Simulation summary

Q: What does r²SCAN+rVV10 give for MoO2Cl2 adsorbed on a full inhibitor layer of bis(dimethylamino)dimethylsilane (bound by SiMe2(NMe2)2 + H* → SiC4H12N* + C2H7N; 0.7 per nm²) on methylated a-SiO2 slab modeling SiOCH, bearing 2.8 Si-CH3 groups and 1.4 OH groups per nm² (1.45 nm² supercell) (remark: one patch of a glass that a learned potential made; the slab may have a lower form)?
A: The minimum Mo(molecule)–H(surface) distance is 3.12 Å, the vertical distance of the precursor's Mo above the undisturbed layer's highest heavy atom is -1.1 Å and the q_Bader of the adsorbed molecule is -0.01 e.

Q: What does r²SCAN+rVV10 give for Mo(C6H6)2 adsorbed on amorphous Si3N4 film surface with NH2 and NH site densities of 4.3 and 4.3 nm⁻², respectively (1.16 nm² supercell) (remark: one patch of a glass that a learned potential made; the slab has a lower form)?
A: The minimum Mo(molecule)–H(surface) distance is 2.92 Å and the q_Bader of the adsorbed molecule is 0.01 e.

Task: estimate the r²SCAN+rVV10 result for Mo(C6H6)2 adsorbed on a-Al2O3 (7.2 OH/nm²) (1.11 nm² supercell) (remark: one patch of a glass that a learned potential made; the slab has a lower form).
Answer: minimum Mo(molecule)–H(surface) distance 2.88 Å and q_Bader of the adsorbed molecule 0.03 e

Task: estimate the r²SCAN+rVV10 result for MoCl5 adsorbed on TiN(111), with a full layer of O in the places of the next N, and H on one O in three (0.93 nm² cell) (remark: includes a rearrangement of the surface).
Answer: minimum Mo(molecule)–H(surface) distance 1.74 Å, minimum Cl(molecule)–Ti(surface) distance 2.39 Å, minimum Cl(molecule)–H(surface) distance 2.19 Å, maximum fractional increase in the molecule's Mo-Cl bond length upon adsorption 15 % and q_Bader of the adsorbed molecule -0.86 e